First-principles data

* hydroxylated β-Ga2O3(010) at a terminal OH coverage of 5.8 nm⁻² and a bridging OH coverage of 5.8 nm⁻², Sn atom (in C4H12N2Sn; bonded to 2 N, and to 4 O of the surface) of the adsorbed product of the step O-H* + O-Sn(NMe2)3* → (O)2Sn(NMe2)2* + HNMe2 (earlier: Sn(NMe2)4 binds at O-H and loses NMe2 as HNMe2), at a coverage of 0.73/nm²: r²SCAN ΔSCF on r²SCAN+rVV10 geometries (remark: not checked against measurements; the product may have lower forms) core-level Sn 3d5/2 binding-energy shift relative to Sn bonded to 4 N in gaseous Sn(NMe2)4 -0.35 eV, initial-state part of the Sn 3d5/2 shift (relative to Sn bonded to 4 N in gaseous Sn(NMe2)4) 0.39 eV, final-state (screening) part of the Sn 3d5/2 shift (relative to Sn bonded to 4 N in gaseous Sn(NMe2)4) -0.74 eV
* bare Cu(100), Sn atom (in C6H18N3Sn; bonded to 3 N, and to 2 Cu of the surface) of reacted Sn(NMe2)4 (split into C6H18N3Sn (on Cu) and C2H6N (on Cu)), coverage 0.99 per nm²: RPBE ΔSCF on r²SCAN+rVV10 geometries (remark: not checked against measurements; other products may be lower) core-level Sn 3d5/2 binding-energy shift (relative to Sn bonded to 4 N in gaseous Sn(NMe2)4, after adding the adsorbate-free surface's work function) -1.56 eV
* (101) surface of α-cristobalite SiO2 with a single-silanol density of 4.9 nm⁻², Sn atom (in C5H15N2O3Sn; bonded to O and 2 N, and to O of the surface) of the adsorbed product of the step O-SnMe(NMe2)2* + O3 → O-Sn(NMe2)2(OOOMe)* (earlier: SnMe(NMe2)3 binds at O-H and loses NMe2 as HNMe2), at a coverage of 0.61/nm²: HSE06 ΔSCF on r²SCAN+rVV10 geometries (remark: not checked against measurements; the product may have lower forms) core-level Sn 3d5/2 binding-energy shift (relative to Sn bonded to 3 N and C in gaseous SnMe(NMe2)3) 1.65 eV
* bare (110)-oriented tungsten surface, Sn atom (bonded to 4 N, and to 3 W of the surface) of intact adsorbed Sn(NMe2)4, at a coverage of 0.88/nm²: PBEsol ΔSCF on r²SCAN+rVV10 geometries (remark: not checked against measurements; at best metastable, as a reacted form is lower) core-level Sn 3d5/2 binding-energy shift (relative to Sn bonded to 4 N in gaseous Sn(NMe2)4, after adding the adsorbate-free surface's work function) -1.03 eV